Calculated properties

monovacancy in HfO₂ (polar phase, CN = 4 site, Δμ(O) = −4 eV) / r2SCAN (Freysoldt) (remark: Fermi level 2 eV below the conduction edge) / formation energy of the defect 2.42 eV